DFT results

spinel cobalt ferrite (Fd-3m, no. 227), start: r²SCAN+U by G₀W₀@r2SCAN+U with spin-orbit coupling -> G0W0 band gap with spin-orbit coupling (r2SCAN+U starting point) 1.77 eV, energy separation between spin-up and spin-down CBMs from one-shot GW on r2SCAN+U with spin-orbit interaction 2.13 eV
spinel MnFe2O4 (Fd-3m), start: r²SCAN+U by spin-polarised G₀W₀@r2SCAN+U (with PBEsol+U's spin-orbit coupling added) -> G0W0 band gap with spin-orbit coupling (r2SCAN+U starting point) 1.74 eV, energy separation between spin-up and spin-down CBMs from one-shot GW on r2SCAN+U with spin-orbit interaction 2.14 eV, energy of the lowest empty d state above the CBM (G0W0 on r2SCAN+U, with SOC) 0.00 eV